First-principles data

According to LAK on r²SCAN geometries, an O atom (bonded to 2 In and 1 Ga; 3.05 Å from the defect) at an O vacancy holding one H (charge +1; as H on metal; the missing O was bonded to 2 In and 1 Ga; nearest metals In at 1.9 Å, In at 2.1 Å, Ga at 2.7 Å, Ga at 3.1 Å and Ga at 3.4 Å) in amorphous In-Ga-Zn oxide (In:Ga:Zn = 3:2:1) (remark: such values missed their lab check; a learned potential made the glass) has a quadrupole coupling C_Q of ¹⁷O of 4.16 MHz. According to DD-RSH-CAM + a hydrogenic model with r²SCAN's band mass, H on O's site in MgZnO2 (Pmc21) (an ordered alloy, on the 2a site with 2 Mg + 2 Zn neighbours at a mean 1.98 Å) (remark: the host's gap may be too wide; this method missed its lab check) has a transition level above valence band (+1/0) of 5.65 eV and a transition level below conduction band (+1/0) of 0.08 eV. At the HSE06 on r²SCAN geometries level, a primary Al recoil in AlSb (aluminum antimonide) (#216) (bonded to 4 Sb, 144-atom cell at 0 K, kicked about 3° off [-1-1-1], 68° from pointing at a bonded neighbour, on a line that passes 2.3 Å from the Sb atom 4.6 Å ahead, one trajectory after a recoil of 24.8 eV) (remark: not checked against measurements; may depend on the cell's size, as an interstitial ended nearer an image of its vacancy; run without spin, though a magnetic state lies lower) shows an energy stored in the relaxed damage of 5.26 eV. At the one-shot HSE06 on r²SCAN+rVV10 orbitals and geometries level, an unsupported (101) nanosheet comprising 6 cationic layers of t-Hf0.5Zr0.5O2 (P42/nmc) (indexed on a 3.6 × 3.6 × 5.2 Å cell, Hf and Zr in alternate planes, with 2 H2O taken up on each face, doped with 2 Gd for Hf and 1 O vacancy per 45 Å² cell, dopants in the middle layers) (remark: not checked against measurements; sensitive to the arrangement of H; the k-mesh can miss a band edge; 4f levels left out) shows an ionisation energy (face with the higher vacuum level before doping) of 7.67 eV, an ionisation energy (face with the lower vacuum level before doping) of 7.10 eV, an electron affinity (face with the higher vacuum level before doping) of 2.25 eV, an electron affinity (face with the lower vacuum level before doping) of 1.68 eV and a calculated band gap (counting any surface states) of 5.4 eV. According to HSE06, a Be(C) center in 4H-silicon carbide (4H polytype, charge +1, spin 3/2, on the quasi-cubic site of C, about C3v symmetry) (remark: such values missed their lab check; this charge is never the stable one; not corrected for spin contamination; values under 150 MHz may be the supercell's) has a zero-field splitting D (spin-spin part only) of -111 MHz and a size of the zero-field splitting E (spin-spin part only) of 0.00 MHz. According to HSE06, an O vacancy with added S near the interface of SiO2 on Si0.75Ge0.25(001) strained to Si (0.3 Å into the Si0.75Ge0.25 from interface 1) (remark: one site in one model; not checked against measurements) has a passivation reaction energy (negative if exothermic) exchanging atoms with orthorhombic S8 (Fermi level at mid-gap of Si0.75Ge0.25) of -1.84 eV and a passivation reaction energy (negative if exothermic) from H2S, releasing H2 (Fermi level at mid-gap of Si0.75Ge0.25) of -1.42 eV. At the r2SCAN level, a nearest-neighbor La(Al)–Si(Al) pair in alpha-aluminum oxide (charge +1, atom: Si with 6 O at 1.81 to 1.84 Å, part of the defect) shows a Bader charge of Si (ground state) of 3.21 e. According to r²SCAN+rVV10//rev-vdW-DF2, the reaction Al(CH3)3* → Al(CH3)2* + CH3* on Al-terminated γ-TiAl(110) precovered with 4.4 N(CH3)2 per nm² (1.37 nm² cell) (remark: this method puts whole depositions too far uphill; an adsorbed state may be short-lived; it may split as it lands; the layer rearranges into a higher form than its reference, and a lower one may exist; the slab's lower magnetic state isn't used) has a reaction energy (each species adsorbed separately) of -0.17 eV. According to DD-RSH-CAM, a Sc(Sr) center in cubic STO (#221) (remark: a further charge may be stable; this method missed its lab check) has a highest stable charge of 1 e and a lowest stable charge of 0.00 e. At the r2SCAN level, an N dangling bond (backed by two Si) with O in place of the N near the interface of Si3N4 on the polar faces of Al0.25Ga0.75N (1.8 Å into the amorphous Si3N4 from interface 2, the N face, (000-1), of Al0.25Ga0.75N against Si3N4) (remark: one site in one model; one charge is only metastable; the defect moves or rebonds away from this site; the same calculation in HSE06 missed its lab check) shows a transition level above valence band of Al0.25Ga0.75N (0/-2) of 3.08 eV. According to r²SCAN+rVV10 on rev-vdW-DF2 geometries, an ordered monolayer of the thiol C12H23F3S (R-SH → RS* + ½ H2, R = 12,12,12-trifluorododecyl) on bare Ir(111) (4.49 molecules per nm², 2 per cell) (remark: this kind of calculation missed its lab check; such changes were mostly too negative) has a change in work function on coating of -0.26 eV. According to HISS, nitrogen vacancy near the Al2O3/Al0.25Ga0.75N(0001) interface (6.1 Å into the Al0.25Ga0.75N from interface 2, the N face, (000-1), of Al0.25Ga0.75N against Al2O3, at a site bonded to 4 Ga) (remark: one site in one model; a metastable level in HSE06; the same calculation in HSE06 missed its lab check) has a transition level above valence band of Al0.25Ga0.75N (+2/+1) of 1.44 eV, a transition level above valence band of Al0.25Ga0.75N (+1/0) of 4.07 eV and a transition level above valence band of Al0.25Ga0.75N (0/-1) of 3.87 eV. At the r²SCAN ΔSCF on r²SCAN+rVV10 geometries level, a surface O atom (bonded to H and Hf, and to Ti of the adsorbate; 0.1 Å above the adsorbate-free surface's top heavy atom) beside intact adsorbed TiF4 on hydroxylated monoclinic HfO2(-111), with 2.3 terminal OH and 2.3 bridging OH per nm² (coverage 0.76 per nm²) (remark: its lab check passed, but had no case like this) shows a core-level O 1s binding energy (from the vacuum level of the adsorbate-free surface, calibrated to one measured line) of 537.14 eV, a core-level O 1s binding-energy shift (relative to the substrate's own line) of 1.94 eV, an initial-state part of the O 1s shift (relative to the substrate's own line) of 0.81 eV and a final-state (screening) part of the O 1s shift (relative to the substrate's own line) of 1.13 eV. According to RPBE on rescaled r²SCAN geometries, an added boron atom in amorphous Ta2N (in one cell, at the highest saddle of the easiest endless path, with nearby atoms N 1.55, Ta 2.19, Ta 2.20, Ta 2.31, Ta 2.33, Ta 2.34, Ta 2.77 Å away, without zero-point energy) (remark: not checked against measurements; a most stable site has a host atom moved to another place, and a lower one may have been missed; an unconverged hop may be higher; for H in metallic glasses such barriers are mostly above the measured ones; a learned potential made the glass) has an activation energy of diffusion of 2.64 eV. At the r²SCAN with semicore states level, a Zn atom (bonded to 4 O at 1.93 to 2.19 Å) in amorphous mixed oxide of indium, gallium and zinc in the atomic proportions 10:1:1 (defect-free, quenched sample 7) (remark: such values missed their lab check; a learned potential made the glass) shows a quadrupole coupling C_Q of ⁶⁷Zn of 27.2 MHz. According to rev-vdW-DF2//r²SCAN+rVV10, the reaction O-H* + Ga(NMe2)3 → O-Ga(NMe2)2* + HNMe2 (first ligand exchange) on hydroxyl-terminated β-Ga2O3(010), 5.8 terminal OH and 5.8 bridging OH per nm² (1.37 nm² cell) (remark: not checked against measurements; a surface atom is also pulled from its site; other bonds change too) has a reaction energy (from the separated reactants to the separated products) of -1.38 eV and a desorption energy of the gaseous product of 0.08 eV. According to PBEsol on r²SCAN geometries, an In(i) center in Ta4N3 (#139) (vacancy-ordered rock-salt structure) (remark: not checked against measurements) has a solution energy (against bulk In) of 8.51 eV. At the r²SCAN+rVV10 level, the reaction HF(g) → HF(surface, split or whole) on rearranged form of amorphous Si3N4 with NH2 and NH, after adsorbing 5.2 HF per nm² (1.16 nm² cell) (remark: not checked against measurements; a rebuilt layer, which a real surface needn't reach; its edge-sharing tetrahedra may be unusually reactive; one patch of a glass that a learned potential made; the starting surface has a lower form) shows a mean reaction energy (from 3.4 per nm² up to this coverage) of -1.31 eV. At the DD-PBE0 on HSE06 geometries level, N on O's site next to N on O's site in HfZrO4 (Pc) (polar orthorhombic phase, Hf and Zr in alternate (001) planes, charge +1, spin 1/2, on the O site with 1 Hf and 2 Zr at a mean 2.11 Å and the O site with 1 Hf and 2 Zr at a mean 2.11 Å, about C1 symmetry) shows a net spin on all the Hf atoms of 0.04 electrons, a net spin on all the N atoms of 0.84 electrons, a net spin on all the O atoms of 0.08 electrons and a net spin on all the Zr atoms of 0.04 electrons. At the LAK on r²SCAN geometries level, a Zn atom (bonded to 4 O at 1.92 to 2.00 Å) in amorphous In-Ga-Zn oxide (In:Ga:Zn = 1:3:6) (defect-free, quenched sample 8) (remark: such values missed their lab check; a learned potential made the glass) shows a quadrupole coupling C_Q of ⁶⁷Zn of 24.5 MHz. According to r2SCAN, a periodically ordered alloy containing 1 Ga_W per 16 W lattice sites in W (tungsten) (#229) (neutral W15Ga cell of symmetry Pm-3m, in tension along [100], other stresses relaxed) has a transverse strain (along [010], at 15% tensile strain) of -4.8 % and a transverse strain (along [010], at 17.5% tensile strain) of -5.8 %. According to optB88-vdW//rev-vdW-DF2, the reaction Ru(dmbd)(CO)* → Ru(CO)* + dmbd* on Al/Ru-terminated RuAl(110) (dmbd: 2,3-dimethylbutadiene) (remark: the same calculation in rev-vdW-DF2 missed its lab check; close to its periodic image, so may depend on the cell's size) has an activation barrier from the adsorbed reactant of 0.92 eV. According to transition-state theory on HSE06-D3(BJ)//r²SCAN+rVV10 with a ωB97M-V cluster correction, the etch step (*O)2SiF2 + ClF3(g) → (*O)SiF3 + *OClF2 (ClF3 breaking the Si-O back bond) on a-SiO2 with 4.1 F atoms/nm² (at the Si that starts bonded to F at 1.56, F at 1.58, O at 1.60 and O at 1.61 Å, whose 1.61 Å bond breaks, 1.45 nm² cell) (remark: r2SCAN+rVV10 missed its lab check on barriers; a lower path may exist; one patch of a glass that a learned potential made; one site of one small amorphous model; the surface is metastable, as it has a lower form) has a log10 of the rate of crossing the barrier in s⁻¹ (from the gas at 1 Torr, per free site, 25 °C) of -11.8, a log10 of the rate of crossing the barrier in s⁻¹ (from the gas at 1 Torr, per free site, 250 °C) of -6.5, a log10 of the rate of crossing the barrier in s⁻¹ (from the gas at 1 Torr, per free site, 600 °C) of -3.5, a log10 of the rate constant of crossing the barrier in s⁻¹ (from the adsorbed state, 25 °C) of -5.9, a log10 of the rate constant of crossing the barrier in s⁻¹ (from the adsorbed state, 250 °C) of 1.7 and a log10 of the rate constant of crossing the barrier in s⁻¹ (from the adsorbed state, 600 °C) of 5.7. At the r²SCAN ΔSCF on HSE06 geometries level, an O atom (bonded to 1 H at 0.97 Å, 1 Ga at 1.99 Å, 1 Zn at 2.17 Å and 1 In at 2.20 Å; bonded to the added H; 3.2 Å into the amorphous InGaZnO4 from the interface) at Cu on Ga's site with added H (charge 0; spin moment 1 μB; 3.6 Å into the amorphous InGaZnO4 from the interface) in a stack of bilayer model 2 of a-SiO2 on top of a-InGaZnO4 (remark: atoms' shifts narrowly missed their lab check; one small model of the interface; the mean of any spin-split line; a lower structure may be missing) shows a core-level O 1s binding-energy shift (relative to the same atom without the defect) of 2.17 eV.